Q: What does r2SCAN give for LaCuSe$_{2}$ in C2/m?
A: The calculated density is 5.764 g/cc, the mean NN distance is 2.603 Å, the a is 14.85 Å, the b lattice parameter is 4.237 Å, the c is 7.670 Å and the cell angle beta (conventional cell) is 120.6 degrees.
In the lab, LaCuSe2 (monoclinic, P21/c) shows a density of 6.65 g/cm³ (X-ray).

Q: What does OFR2 give for Zr$_{2}$InN MAX phase (+1.5% biaxial strain in the (0001) plane)?
A: The density of electronic states g(E) within roughly 0.2 eV on either side of the Fermi level is 0.431 states/eV per atom, the ΔE vs. the undeformed cell is 5.580 meV per atom and the average in-plane stress (σ$_{xx}$ + σ$_{yy}$)/2 (tensile > 0) is 3.544 GPa.

Task: estimate the SG4 result for Au$_{3}$GaSb$_{2}$ in I4/mmm.
Answer: average volume per atom 21.5 A^3/atom

Q: What does r2SCAN give for wolframite-type MgWO$_{4}$ in P2/c (+2% biaxial strain in the (001) plane)?
A: The ΔE vs. the undeformed cell is 6.789 meV per atom and the average in-plane stress (σ$_{xx}$ + σ$_{yy}$)/2 (tensile > 0) is 4.764 GPa.

Task: estimate the PBEsol result for Mg$_{2}$Zn$_{5}$Se$_{2}$Te$_{5}$ in R3m.
Answer: CBM effective mass 0.12 m0

Q: What does PET-OMat-S (machine-learned potential) give for Zr$_{2}$AgAs$_{4}$ in P$\bar{4}$m2?
A: The incompressibility is 91 GPa.

Q: What does r2SCAN give for MgCu2SnS4 in P-42m?
A: The average volume per atom is 20.6 A^3/atom.

Task: estimate the GW (G0W0@PBE) result for Tl2ZrBr5I in I4mm (on the lattice of Cs2ZrBr5I).
Answer: computed band-gap energy 3.94 eV

Q: What does revM11 give for InAl$_{5}$P$_{6}$ in R3 (on the lattice of InGa5P6)?
A: The computed smallest direct gap is 7.457 eV.

Task: estimate the B3LYP+SOC result for ZnTl$_{2}$SiP$_{4}$ in I$\bar{4}$2m (remark: without LO-TO splitting).
Answer: highest phonon wavenumber at q = 0 (without LO–TO splitting) 424 cm^-1

Q: What does PBE0-1/3 give for Cs$_{2}$CaMgF$_{6}$ in Fm$\bar{3}$m?
A: The computed smallest direct gap is 11.15 eV.

Q: What does r2SCAN+D3(BJ) give for Nb$_{2}$PtS$_{4}$Se$_{2}$ in P3m1?
A: The E$_{f}$ is -0.92 eV/atom.